First-principles data

Task: estimate the GGA-PBEsol result for the band of the C-C stretch of CH3 bonded to C (mixed with the rock of CH3 bonded to C; the higher in wavenumber of 2 such; 3 modes per cell) at the reacting site after the step O-H* + Hf(OiPr)4 → O-Hf(OiPr)3* + iPrOH on Q³ α-cristobalite SiO2(101) surface (4.9 SiOH nm⁻²) (computational cell 1.6 nm² in area) (remark: not checked against measurements; another conformer than in r2SCAN+rVV10; the product may have lower forms).
Answer: integrated IR absorption intensity per cell, polarised along the surface normal 11 km/mol